Calculated properties

We ran r²SCAN on HSE06 geometries on Cr on Si's site in β-Si3N4 (P63/m) (charge +1, spin 1/2, about Cs symmetry, nucleus: N with 3 Si at 1.72 to 1.74 Å, 3.38 Å from the atom with the most spin, mean of 2 alike) (remark: in a test radical the isotropic part was over 25% off the all-electron value) and found that its ¹⁴N isotropic hyperfine coupling constant is -0.63 MHz and its b(¹⁴N) in A∥ = a + 2b is -0.59 MHz.
When the complex formed by gallium-site boron and the nitrogen self-interstitial (B_Ga–N_i) in α-GaN (charge +2, spin 1/2, about Cs symmetry, nucleus: N with 1 B at 1.46 Å and 3 Ga at 1.94 to 2.07 Å, 2.41 Å from the atom with the most spin) is calculated with PBEsol on HSE06 geometries, the ¹⁴N isotropic hyperfine coupling constant is 6.23 MHz, the b(¹⁴N) in A∥ = a + 2b is 1.36 MHz, the ¹⁴N quadrupole coupling constant e²qQ/h is -1.15 MHz and the site spin magnetisation (Voronoi-cell integration) is 0.024 electrons.
When nitrogen-site carbon (C_N) in 2H-AlN (charge 0, spin 1/2, about Cs symmetry, nucleus: N with 4 Al at 1.89 to 1.92 Å, 3.08 Å from the atom with the most spin) is calculated with r²SCAN on HSE06 geometries (remark: in a test radical the isotropic part was over 25% off the all-electron value), the ¹⁴N isotropic hyperfine coupling constant is 8.94 MHz and the b(¹⁴N) in A∥ = a + 2b is 3.52 MHz.
When silicon-site zinc (Zn_Si) in orthorhombic N2 O1 Si2 (Cmc21) (charge 0, spin 1, about C1 symmetry, nucleus: N with 2 Si at 1.73 to 1.74 Å and 1 Zn at 1.99 Å, with the most spin, mean of 2 alike) is calculated with r²SCAN on HSE06 geometries (remark: in a test radical the isotropic part was over 25% off the all-electron value), the ¹⁴N isotropic hyperfine coupling constant is 23.2 MHz and the b(¹⁴N) in A∥ = a + 2b is 17.0 MHz.